reaction Ir(cod)(Cp)* + H* → Ir(cod)* + CpH* on Ir(100), cod: 1,5-cyclooctadiene by r2SCAN+rVV10//rev-vdW-DF2 (remark: the same calculation in rev-vdW-DF2 missed its lab check; the path may rise further; only an estimate, as no saddle converged) -> activation barrier from the separately adsorbed reactants 0.42 eV